DFT (PBEsol) gives Y_{Gd} in MgGdAg (#157) (1 out of 9) (remark: not the ground state) an electronic density of states near the Fermi level (within about 0.4 eV) of 1.496 states/eV per atom, a spin polarisation in the vicinity of the Fermi level of -40.53 %, a total spin magnetic moment of the cell of 58.55 Bohr magnetons and a max. atomic spin moment ms of 7.071 Bohr magnetons.
r²SCAN+SOC predicts that neutral V_{Pd} (site 3 of 3) in Pd5Au (#12) (supercell of 36 atoms) has an electronic density of states near the Fermi level (within about 0.4 eV) of 1.470 states/eV per atom.